Calculated properties

Q: What does PET-OMAD-S (machine-learned potential) give for Au₃Sc₃S₃Te₂Se (space group Cm)?
A: The mean atomic volume is 23 Å³/atom.

Q: What does N12 give for C7H5NO5 (space group P-1) (-0.75% biaxial strain in the (001) plane)?
A: The hole conductivity effective mass (directional harmonic mean) is 3.065 m_0.

Task: estimate the r2SCAN+rVV10 result for HfMoSe₃Te (space group P3m1).
Answer: elastic stiffness constant C44 15.36 GPa and polycrystalline Poisson's ratio ν (Hill average) 0.200

Q: What does r2SCAN meta-GGA give for CaCuAs (space group I4₁md)?
A: The calculated density is 4.894 g/cc, the average nearest-neighbour interatomic distance is 2.632 Å, the lattice parameter along the a axis is 4.114 Å, the c-axis lattice parameter is 14.32 Å and the shortest distance between copper and a neighbouring atom is 2.377 Å.

Task: estimate the DFT (PBEsol) result for MnCu₂Ga (space group P4/mmm).
Answer: density of states within about 0.4 eV of the Fermi energy 0.434 states/eV per atom and largest on-site spin moment 2.805 Bohr magnetons

Q: What does PET-OMat-S (machine-learned potential) give for WRu2Pt (space group Amm2) (-3% biaxial strain in the (001) plane, other dimensions held)?
A: The E_strained − E_unstrained is 57.51 meV/atom and the mean in-plane stress (negative in compression) is -22.54 GPa.

Q: What does DFT (PBEsol) give for YMnSb₂ (space group P4/nmm)?
A: The density of states within about 0.2 eV of the Fermi energy is 0.864 states/eV per atom and the largest on-site spin moment is 3.109 Bohr magnetons.

Task: estimate the DFT (PBEsol) result for TiSn₃S₄Te₄ (space group C2) (-1.5% equibiaxial strain in (100)).
Answer: mean atomic volume 26 Å³/atom